compound, symmetry, system, functional, calculated band gap E_g [eV]
ordered W0.75Mo0.25Se2, P-6m2, -, PBE0@PBE, 2.01
RuMoN2, P-3m1, -, PBEsol, 0.00
Sc2AlN3, P-3m1, +2% uniaxial strain along [1-100], HSE06, 1.41
ordered Sc0.5Al0.5N, P3m1, at the lattice parameters of InAlN2, PBE, 2.86